At the PBE0-D3(BJ)/SMD//B3LYP-D4 level, acid hydrolysis of the Si–O bond in the SiO₂ cluster model Si(OH)₂F-OSiH₃ by aqueous H₃O⁺ (microsolvated by 3 extra waters, 1 mol/L etchant, associative route) (remark: this method missed its lab check; the change with temperature is unreliable; probably too high, as the hydronium must stay beside the bond) shows a log10 of the Eyring rate per bond in s⁻¹ (80 °C, 1 mol/L of etchant) of -1.1 and a log10 of the Eyring rate per bond in s⁻¹ (160 °C, 1 mol/L of etchant) of -0.7. According to PBE0-D3(BJ)/SMD//B3LYP-D4, the aqueous reaction Ga(OH)₂(H₂O)-OSi(OH)₃ + F⁻ (Ga–O cleavage, Ga silicate cluster model) (3 additional explicit waters, etchant concentration 1 mol/L, via initial coordination of the entering group to the metal) (remark: this method missed its lab check; the change with temperature is unreliable; the metal has fewer neighbors than in many solids, so may react far more easily than its film; the metal may hold too few waters; ωB97M-V's barriers on metals are below measured ones; forms with a further bridge, which can be much lower, were left out) has a log10 of the Eyring rate per bond in s⁻¹ (80 °C, 1 mol/L of etchant) of 4.6. According to PBE0-D3(BJ)/SMD//B3LYP-D4, the splitting of the Ge–H bond in Ge(GeH₃)F₂–H (a cluster mimicking Ge) on reaction with HF under aqueous conditions (microsolvated by 3 extra waters, 1 mol/L etchant, associative route) (remark: this method missed its lab check; the change with temperature is unreliable; ωB97M-V's barriers for Ge and SiGe are far above those from measured etch rates) has a log10 of the Eyring rate per bond in s⁻¹ (80 °C, 1 mol/L of etchant) of -4.7. According to PBE0-D3(BJ)/SMD//B3LYP-D4, the cleavage of the Ga–Sb bond by aqueous OH⁻ in the Ga(OH)₂(H₂O)-SbH₂ cluster model of GaSb (hydrolysis reaction, 3 additional explicit waters, etchant concentration 1 mol/L) (remark: this method missed its lab check; the change with temperature is unreliable; the metal has fewer neighbors than in many solids, so may react far more easily than its film; the metal may hold too few waters; ωB97M-V's barriers on metals are below measured ones) has a log10 of the Eyring rate per bond in s⁻¹ (80 °C, 1 mol/L of etchant) of 1.6. According to ωB97M-V/C-PCM//B3LYP-D4, the aqueous cleavage of the Si-H bond of Si(AsH2)(SiH3)(OH)-H (a cluster model of silicon with arsenic) by HF (3 further explicit waters, etchant at 1 mol/L, associative path) (remark: this method missed its lab check; the change with temperature is unreliable) has a log10 of the Eyring rate per bond in s⁻¹ (80 °C, 1 mol/L of etchant) of 1.0. At the DLPNO-CCSD(T)/CBS//B3LYP-D4 plus ωB97M-V/SMD solvation level, NH₃-assisted hydrolysis of the Si–O bond in the SiO₂ cluster model SiF₃-OSiH₃ in aqueous solution (microsolvated by 3 extra waters, 1 mol/L etchant, associative route) (remark: this method missed its lab check; the change with temperature is unreliable) shows a log10 of the Eyring rate per bond in s⁻¹ (80 °C, 1 mol/L of etchant) of 1.5. According to r2SCAN-D4/SMD//B3LYP-D4, the breaking of the Si-N bond by HF₂⁻(aq) in SiN_x modeled as the cluster SiH(OH)₂-NHSiH₃ (microsolvated by 3 extra waters, 1 mol/L etchant, associative route) (remark: this method missed its lab check; the change with temperature is unreliable; ωB97M-V's Si-N barriers are far below those from measured etch rates) has a log10 of the Eyring rate per bond in s⁻¹ (80 °C, 1 mol/L of etchant) of 5.3. At the ωB97M-V/C-PCM//B3LYP-D4 level, Ge–Ge oxidation by Cl₂(aq) in the GeH₂(GeH₃)-GeH₃ cluster model of Ge (3 additional explicit water molecules, 1 M etchant, single-step oxidation) (remark: this method missed its lab check; the change with temperature is unreliable; ωB97M-V's barriers for Ge and SiGe are far above those from measured etch rates) shows a log10 of the Eyring rate per bond in s⁻¹ (80 °C, 1 mol/L of etchant) of -8.0. At the DLPNO-CCSD(T)/CBS//B3LYP-D4 plus ωB97M-V/SMD solvation level, the aqueous cleavage of the Si-Ge bond of SiH2(GeH3)-GeH3 (a cluster model of SiGe) by F⁻ (3 further explicit waters, etchant at 1 mol/L, associative path) (remark: this method missed its lab check; the change with temperature is unreliable; ωB97M-V's barriers for Ge and SiGe are far above those from measured etch rates) shows a log10 of the Eyring rate per bond in s⁻¹ (80 °C, 1 mol/L of etchant) of -1.9. According to r2SCAN-D4/SMD//B3LYP-D4, the Si-O hydrolysis step in acidic wet etching of low-k OSG (modeled by the Si(CH₃)₂(OH)-OSiH₃ cluster) with aqueous H₃O⁺ (microsolvated by 3 extra waters, 1 mol/L etchant, associative route) (remark: this method missed its lab check; the change with temperature is unreliable; probably too high, as the hydronium must stay beside the bond) has a log10 of the Eyring rate per bond in s⁻¹ (80 °C, 1 mol/L of etchant) of -3.7 and a log10 of the Eyring rate per bond in s⁻¹ (160 °C, 1 mol/L of etchant) of -2.5. At the LC-ωPBE-D3(BJ)/SMD//B3LYP-D4 level, Zr–N bond cleavage in Zr(OH)₃-NH₂ (a cluster model of the oxidized zirconium nitride surface) by F⁻ in aqueous solution (3 additional explicit waters, etchant concentration 1 mol/L, via initial coordination of the entering group to the metal) (remark: this method missed its lab check; the change with temperature is unreliable; the metal has fewer neighbors than in many solids, so may react far more easily than its film; the metal may hold too few waters; ωB97M-V's barriers on metals are below measured ones) shows a log10 of the Eyring rate per bond in s⁻¹ (80 °C, 1 mol/L of etchant) of 6.7. At the ωB97M-V/C-PCM//B3LYP-D4 level, the aqueous cleavage of the Sc-O bond of ScF2(H2O)-OSc(OH)2(H2O) (a cluster model of Sc2O3) by F⁻ (3 further explicit waters, etchant at 1 mol/L, a path on which the metal first binds the new group) (remark: this method missed its lab check; the change with temperature is unreliable; the metal has fewer neighbors than in many solids, so may react far more easily than its film; the metal may hold too few waters; ωB97M-V's barriers on metals are below measured ones; forms with a further bridge, which can be much lower, were left out) shows a log10 of the Eyring rate per bond in s⁻¹ (80 °C, 1 mol/L of etchant) of 3.2.